Calculated properties

When KCu4As2 (space group R-3m) (r2SCAN-optimized geometry) is calculated with HSE06 + Boltzmann transport with a constant mean free path (remark: the same calculation in r2SCAN missed its lab check; the mean Hall coefficient's sign depends on the scattering that is assumed; so anisotropic that a polycrystal's value can lie far from the mean; numerically unsure, as it hardly conducts in one direction), the ordinary RH at 295 K (H ∥ a, low-field limit, negative if electron-like) is 12.5 ×10⁻¹⁰ m³/C, the RH (ordinary, B → 0, B ∥ c, T = 295 K, negative if electron-like) is 5.89 ×10⁻¹⁰ m³/C and the ordinary Hall coefficient R0 in the weak-field limit at 295 K, averaged over directions (negative for electron-like carriers) is 10.3 ×10⁻¹⁰ m³/C.
When Hf5Pd9P7 (space group Amm2) (geometry optimized at the r²SCAN level, axis convention a < c < b) is calculated with r2SCAN + SOC + Boltzmann transport with a constant relaxation time (remark: the same calculation in r2SCAN missed its lab check on Hall coefficients for a constant mean free path; so anisotropic that a polycrystal's value can lie far from the mean), the ordinary RH at 295 K (H ∥ a, low-field limit, negative if electron-like) is -17.1 ×10⁻¹⁰ m³/C, the low-field ordinary Hall constant at 295 K for a field applied along the b direction (positive if hole-like) is -1.88 ×10⁻¹⁰ m³/C, the RH (ordinary, B → 0, B ∥ c, T = 295 K, negative if electron-like) is 25.6 ×10⁻¹⁰ m³/C and the ordinary Hall coefficient R0 in the weak-field limit at 295 K, averaged over directions (negative for electron-like carriers) is 2.22 ×10⁻¹⁰ m³/C.
We ran LAK + Boltzmann transport with a constant relaxation time on B2 AuZn (space group Pm-3m) (r2SCAN structure) (remark: the same calculation in r2SCAN missed its lab check on Hall coefficients for a constant mean free path; the lattice has imaginary phonons at 295 K in one or more functionals) and found that its normal Hall coefficient at 295 K (low field, negative for n-type conduction) is 0.131 ×10⁻¹⁰ m³/C.
We ran PBEsol + Boltzmann transport with a constant mean free path on TlBi2 (space group P6/mmm) (r2SCAN-optimized geometry) (remark: the same calculation in r2SCAN missed its lab check; without dispersion, so weakly bound layers or chains may lie too far apart; the lattice has imaginary phonons at 295 K in one or more functionals; a component's sign depends on the scattering that is assumed) and found that its ordinary RH at 295 K (H ∥ a, low-field limit, negative if electron-like) is -0.730 ×10⁻¹⁰ m³/C, its RH (ordinary, B → 0, B ∥ c, T = 295 K, negative if electron-like) is -3.14 ×10⁻¹⁰ m³/C and its ordinary Hall coefficient R0 in the weak-field limit at 295 K, averaged over directions (negative for electron-like carriers) is -1.53 ×10⁻¹⁰ m³/C.